{"compound": "C11H12Cl2N6O", "space_group": "P-1, No. 2", "method": "r2SCAN+rVV10", "oxygen electric field gradient (V_zz) [×10²¹ V/m²]": -13.6, "η of the EFG at O": 0.57, "absolute value of the nuclear quadrupole coupling constant of oxygen [MHz]": 8.39, "frequency of the uppermost O NQR line [MHz]": 2.38}
{"compound": "K4GeO4", "space_group": "P-1, No. 2", "method": "r2SCAN", "germanium electric field gradient (V_zz) [×10²¹ V/m²]": 1.67, "η of the EFG at Ge": 0.94, "absolute value of the nuclear quadrupole coupling constant of germanium [MHz]": 7.92, "frequency of the uppermost Ge NQR line [MHz]": 1.22}
{"compound": "Y2Pd4GaGe3", "space_group": "P-4m2, No. 115", "method": "r2SCAN", "yttrium electric field gradient (V_zz) [×10²¹ V/m²]": 2.56, "η of the EFG at Y": 0.64, "gallium electric field gradient (V_zz) [×10²¹ V/m²]": -5.18, "η of the EFG at Ga": 0.00, "absolute value of the nuclear quadrupole coupling constant of gallium [MHz]": 21.4, "frequency of the uppermost Ga NQR line [MHz]": 10.7}
{"compound": "elpasolite (K2NaAlF6)", "method": "r2SCAN", "potassium electric field gradient (V_zz) [×10²¹ V/m²]": 0.00, "sodium electric field gradient (V_zz) [×10²¹ V/m²]": 0.00, "aluminum electric field gradient (V_zz) [×10²¹ V/m²]": 0.00, "fluorine electric field gradient (V_zz) [×10²¹ V/m²]": 5.84, "η of the EFG at F": 0.00}
{"compound": "YMnAlS4", "space_group": "Imma", "method": "r2SCAN", "yttrium electric field gradient (V_zz) [×10²¹ V/m²]": 3.28, "η of the EFG at Y": 0.10, "manganese electric field gradient (V_zz) [×10²¹ V/m²]": 2.02, "η of the EFG at Mn": 0.01, "absolute value of the nuclear quadrupole coupling constant of manganese [MHz]": 16.1, "frequency of the uppermost Mn NQR line [MHz]": 4.83}
{"compound": "SrMgPd2Al", "space_group": "I-4m2", "method": "r2SCAN", "aluminum electric field gradient (V_zz) [×10²¹ V/m²]": -0.14, "η of the EFG at Al": 0.00, "absolute value of the nuclear quadrupole coupling constant of aluminum [MHz]": 0.504, "frequency of the uppermost Al NQR line [MHz]": 0.151}
{"compound": "LiLa2InS5", "space_group": "Cmc21, No. 36", "method": "r2SCAN", "lithium electric field gradient (V_zz) [×10²¹ V/m²]": -0.064, "η of the EFG at Li": 0.94, "absolute value of the nuclear quadrupole coupling constant of lithium [MHz]": 0.062, "frequency of the uppermost Li NQR line [MHz]": 0.035, "indium electric field gradient (V_zz) [×10²¹ V/m²]": 4.38, "η of the EFG at In": 0.03}
{"compound": "V5Si", "space_group": "Cmmm, No. 65", "method": "r2SCAN", "silicon electric field gradient (V_zz) [×10²¹ V/m²]": 0.16, "η of the EFG at Si": 0.59}
{"compound": "Zr2Ni6Si", "space_group": "C2/m", "method": "r2SCAN", "zirconium electric field gradient (V_zz) [×10²¹ V/m²]": 4.74, "η of the EFG at Zr": 0.57, "absolute value of the nuclear quadrupole coupling constant of zirconium [MHz]": 20.2, "frequency of the uppermost Zr NQR line [MHz]": 5.74, "silicon electric field gradient (V_zz) [×10²¹ V/m²]": 1.56, "η of the EFG at Si": 0.79}
{"compound": "Mg8Zn2Sn", "space_group": "C2/m, No. 12", "method": "r2SCAN", "zinc electric field gradient (V_zz) [×10²¹ V/m²]": 1.83, "η of the EFG at Zn": 0.52, "absolute value of the nuclear quadrupole coupling constant of zinc [MHz]": 5.41, "frequency of the uppermost Zn NQR line [MHz]": 1.55, "tin electric field gradient (V_zz) [×10²¹ V/m²]": 4.05, "η of the EFG at Sn": 0.04}
{"compound": "Y2Rh5InAl2", "space_group": "P4/mbm", "method": "r2SCAN", "yttrium electric field gradient (V_zz) [×10²¹ V/m²]": -5.96, "η of the EFG at Y": 0.79, "indium electric field gradient (V_zz) [×10²¹ V/m²]": 4.34, "η of the EFG at In": 0.00, "absolute value of the nuclear quadrupole coupling constant of indium [MHz]": 81.1, "frequency of the uppermost In NQR line [MHz]": 13.5}
{"compound": "V6AuSn", "space_group": "Pm-3, No. 200", "method": "r2SCAN", "vanadium electric field gradient (V_zz) [×10²¹ V/m²]": 1.57, "η of the EFG at V": 0.63, "absolute value of the nuclear quadrupole coupling constant of vanadium [MHz]": 1.97, "frequency of the uppermost V NQR line [MHz]": 0.404, "tin electric field gradient (V_zz) [×10²¹ V/m²]": 2.09, "η of the EFG at Sn": 0.00}
{"compound": "BaPa(PO4)2", "space_group": "C2/c, No. 15", "method": "r2SCAN", "barium electric field gradient (V_zz) [×10²¹ V/m²]": -9.06, "η of the EFG at Ba": 0.28, "absolute value of the nuclear quadrupole coupling constant of barium [MHz]": 51.7, "frequency of the uppermost Ba NQR line [MHz]": 26.2, "phosphorus electric field gradient (V_zz) [×10²¹ V/m²]": -0.62, "η of the EFG at P": 0.68}
{"compound": "Sc2CH2", "space_group": "P-3m1, No. 164", "method": "r2SCAN", "hydrogen electric field gradient (V_zz) [×10²¹ V/m²]": 0.07, "η of the EFG at H": 0.00, "absolute value of the nuclear quadrupole coupling constant of hydrogen [MHz]": 0.0048, "frequency of the uppermost H NQR line [MHz]": 0.0036}
{"compound": "Ag3Sc3TiS8", "space_group": "R-3m", "method": "r2SCAN", "silver electric field gradient (V_zz) [×10²¹ V/m²]": -2.94, "η of the EFG at Ag": 0.29, "scandium electric field gradient (V_zz) [×10²¹ V/m²]": 0.42, "η of the EFG at Sc": 0.55, "absolute value of the nuclear quadrupole coupling constant of scandium [MHz]": 2.24, "frequency of the uppermost Sc NQR line [MHz]": 0.464}
{"compound": "CrMn3Ge", "space_group": "Cm, No. 8", "method": "r2SCAN", "chromium electric field gradient (V_zz) [×10²¹ V/m²]": -2.96, "η of the EFG at Cr": 0.59, "absolute value of the nuclear quadrupole coupling constant of chromium [MHz]": 10.7, "frequency of the uppermost Cr NQR line [MHz]": 5.68, "germanium electric field gradient (V_zz) [×10²¹ V/m²]": 1.95, "η of the EFG at Ge": 0.03}
{"compound": "CsSn2VF8", "space_group": "P-1, No. 2", "method": "r2SCAN+U", "vanadium electric field gradient (V_zz) [×10²¹ V/m²]": -7.79, "η of the EFG at V": 0.22, "absolute value of the nuclear quadrupole coupling constant of vanadium [MHz]": 9.80, "frequency of the uppermost V NQR line [MHz]": 2.09}
{"compound": "La4ZnGa2", "space_group": "R-3m, No. 166", "method": "r2SCAN", "zinc electric field gradient (V_zz) [×10²¹ V/m²]": -0.53, "η of the EFG at Zn": 0.00, "absolute value of the nuclear quadrupole coupling constant of zinc [MHz]": 1.57, "frequency of the uppermost Zn NQR line [MHz]": 0.471, "gallium electric field gradient (V_zz) [×10²¹ V/m²]": -0.15, "η of the EFG at Ga": 0.00}
{"compound": "Mo5CrGa2", "space_group": "P-4m2, No. 115", "method": "r2SCAN", "chromium electric field gradient (V_zz) [×10²¹ V/m²]": 1.88, "η of the EFG at Cr": 0.00, "absolute value of the nuclear quadrupole coupling constant of chromium [MHz]": 6.83, "frequency of the uppermost Cr NQR line [MHz]": 3.42, "gallium electric field gradient (V_zz) [×10²¹ V/m²]": 1.40, "η of the EFG at Ga": 0.34}
{"compound": "LiSrAlF6", "space_group": "P21/c", "method": "r2SCAN", "lithium electric field gradient (V_zz) [×10²¹ V/m²]": 0.098, "η of the EFG at Li": 0.97, "absolute value of the nuclear quadrupole coupling constant of lithium [MHz]": 0.094, "frequency of the uppermost Li NQR line [MHz]": 0.054, "strontium electric field gradient (V_zz) [×10²¹ V/m²]": -5.91, "η of the EFG at Sr": 0.97}
{"compound": "Ca6Au2N3Cl", "space_group": "P-3m1", "method": "r2SCAN", "chlorine electric field gradient (V_zz) [×10²¹ V/m²]": 2.73, "η of the EFG at Cl": 0.00, "absolute value of the nuclear quadrupole coupling constant of chlorine [MHz]": 5.39, "frequency of the uppermost Cl NQR line [MHz]": 2.70}
{"compound": "Ca5Au2Cd", "space_group": "I4/mcm, No. 140", "method": "r2SCAN", "cadmium electric field gradient (V_zz) [×10²¹ V/m²]": -0.90, "η of the EFG at Cd": 0.00}
{"compound": "Ti2Pd2Ag2InAl", "space_group": "P-4m2, No. 115", "method": "r2SCAN", "palladium electric field gradient (V_zz) [×10²¹ V/m²]": 3.39, "η of the EFG at Pd": 0.58, "absolute value of the nuclear quadrupole coupling constant of palladium [MHz]": 54.1, "frequency of the uppermost Pd NQR line [MHz]": 15.4, "silver electric field gradient (V_zz) [×10²¹ V/m²]": -1.22, "η of the EFG at Ag": 0.05}
{"compound": "Ba2Al7Ge", "space_group": "P-4m2, No. 115", "method": "r2SCAN", "barium electric field gradient (V_zz) [×10²¹ V/m²]": 2.33, "η of the EFG at Ba": 0.83, "absolute value of the nuclear quadrupole coupling constant of barium [MHz]": 13.3, "frequency of the uppermost Ba NQR line [MHz]": 7.38, "germanium electric field gradient (V_zz) [×10²¹ V/m²]": -10.8, "η of the EFG at Ge": 0.00}